Simulation summary

At the r2SCAN-D4//ωB97X-D3(BJ) level, gaseous Co(O)H2 (name: dihydridooxocobalt) (remark: not checked against measurements; a species has a lower, rearranged form; a ground state's spin is unsure; the neutral has a lower form) shows an adiabatic electron affinity (EA_a) of 2.34 eV.